Task: estimate the DFT (LDA) result for Ba<sub>3</sub>Cd<sub>4</sub>Au<sub>4</sub> (space group Immm) (remark: doubtful: it includes the strain energy of another functional's geometry).
Answer: ΔE<sub>f</sub> -0.50 eV per atom

Task: estimate the DFT-r2SCAN result for Al6NP3As2 (space group Pm).
Answer: ΔE<sub>f</sub> -0.69 eV per atom

Task: estimate the r2SCAN+D3(BJ) result for Y4RuIr2 (space group R-3m).
Answer: ΔE<sub>f</sub> -0.70 eV per atom

Task: estimate the DFT (LDA) result for HgZn<sub>2</sub>Se<sub>3</sub> (space group Cc) (remark: doubtful: it includes the strain energy of another functional's geometry).
Answer: ΔE<sub>f</sub> -0.44 eV per atom

Q: What does SG4 give for MgAu4Zn2Al (space group R-3m) (remark: doubtful: it includes the strain energy of another functional's geometry)?
A: The ΔE<sub>f</sub> is -0.36 eV per atom.

Q: What does DFT-PBEsol give for K2BF6 (space group Cm)?
A: The ΔE<sub>f</sub> is -2.57 eV per atom.

Task: estimate the DFT-PBEsol result for 6H-BaFeO3 (space group P63/mmc).
Answer: ΔE<sub>f</sub> -2.08 eV per atom

Q: What does DFT-PBEsol give for Sr<sub>4</sub>SnS<sub>5</sub> (space group I4/m)?
A: The ΔE<sub>f</sub> is -1.85 eV per atom.

Q: What does DFT (LDA) give for V<sub>3</sub>GaN (space group Cmcm) (remark: doubtful: it includes the strain energy of another functional's geometry)?
A: The ΔE<sub>f</sub> is -0.97 eV per atom.

Q: What does DFT-PBEsol give for BaCoSeSO<sub>8</sub> (space group Cm)?
A: The ΔE<sub>f</sub> is -1.50 eV per atom.

Task: estimate the SCAN result for In<sub>5</sub>GaAsPSb<sub>4</sub> (space group Cm) (remark: doubtful: it includes the strain energy of another functional's geometry).
Answer: ΔE<sub>f</sub> -0.19 eV per atom

Q: What does DFT-HSE06 give for SrCaScAgTe<sub>4</sub> (space group P2/m)?
A: The ΔE<sub>f</sub> is -1.36 eV per atom.

Q: What does DFT (LDA) give for MnNi3Se4 (space group P-43m) (remark: doubtful: it includes the strain energy of another functional's geometry)?
A: The ΔE<sub>f</sub> is -0.31 eV per atom.

Task: estimate the MACE-MPA-0 (machine-learned potential) result for AlGaNb<sub>2</sub>O<sub>8</sub> (space group P-1).
Answer: ΔE<sub>f</sub> -2.66 eV per atom

Q: What does r2SCAN+SOC give for L12 TaRh3 (space group Pm-3m)?
A: The ΔE<sub>f</sub> is -0.65 eV per atom.

Task: estimate the PET-OMat-S+D3(BJ) (machine-learned potential) result for Zr4I4Br3Cl (space group P1).
Answer: ΔE<sub>f</sub> -1.42 eV per atom

Q: What does DFT-r2SCAN give for WMoS<sub>2</sub>Se<sub>2</sub> (space group C2/m) (remark: doubtful: it includes the strain energy of another functional's geometry)?
A: The ΔE<sub>f</sub> is -0.79 eV per atom.

Task: estimate the DFT-r2SCAN result for In<sub>4</sub>GaAs<sub>4</sub>Sb (space group Cm).
Answer: ΔE<sub>f</sub> -0.35 eV per atom

Q: What does DFT-PBEsol give for Y<sub>2</sub>Ta<sub>2</sub>C<sub>3</sub> (space group C2/m)?
A: The ΔE<sub>f</sub> is -0.55 eV per atom.

Q: What does SOGGA11 give for Al<sub>2</sub>SnIBr<sub>5</sub> (space group P1) (remark: doubtful: it includes the strain energy of another functional's geometry)?
A: The ΔE<sub>f</sub> is -0.80 eV per atom.

Task: estimate the MS-B86bl result for IrAl<sub>3</sub> (space group Cmcm) (remark: doubtful: it includes the strain energy of another functional's geometry).
Answer: ΔE<sub>f</sub> -0.65 eV per atom

Q: What does DFT-PBEsol give for FePt<sub>2</sub>Zn (space group P4/mmm)?
A: The ΔE<sub>f</sub> is -0.38 eV per atom.

Task: estimate the DFT-HSE06 result for Cd<sub>4</sub>ZnS<sub>4</sub>Se (space group Imm2).
Answer: ΔE<sub>f</sub> -0.80 eV per atom

Q: What does SevenNet-l3i5 (machine-learned potential) give for Mg<sub>3</sub>Y<sub>3</sub>AgZn<sub>2</sub> (space group P-62m) (remark: doubtful: it relaxed to a cell whose proportions differ from the given one's by over 8%)?
A: The ΔE<sub>f</sub> is -0.31 eV per atom.

Q: What does DFT-r2SCAN give for Ti2PBi (space group P63/mmc)?
A: The ΔE<sub>f</sub> is -0.86 eV per atom.

Q: What does r2SCAN+SOC give for MgAuAg<sub>3</sub> (space group Cmcm) (remark: doubtful: it includes the strain energy of another functional's geometry)?
A: The ΔE<sub>f</sub> is -0.22 eV per atom.

Task: estimate the DFT (LDA) result for a two-dimensional crystal of VPt<sub>3</sub>S<sub>2</sub>Se<sub>6</sub> (space group Pm) (1L) (remark: doubtful: it includes the strain energy of another functional's geometry).
Answer: ΔE<sub>f</sub> -0.34 eV per atom

Q: What does PET-OMat-S (machine-learned potential) give for TiMnAl<sub>2</sub> (space group P4/mmm)?
A: The ΔE<sub>f</sub> is -0.35 eV per atom.

Task: estimate the r2SCAN+rVV10 result for Pb3SSe2 (space group C2/c).
Answer: ΔE<sub>f</sub> -0.69 eV per atom

Task: estimate the DFT-PBEsol result for LaY<sub>3</sub>Lu<sub>4</sub>O<sub>12</sub> (space group Pm).
Answer: ΔE<sub>f</sub> -3.58 eV per atom

Q: What does BLYP give for Li<sub>6</sub>TaNbO<sub>8</sub> (space group P-1) (remark: doubtful: it includes the strain energy of another functional's geometry)?
A: The ΔE<sub>f</sub> is -2.70 eV per atom.

Q: What does DFT-r2SCAN give for Pd4Co3CuO8 (space group R-3m)?
A: The ΔE<sub>f</sub> is -0.97 eV per atom.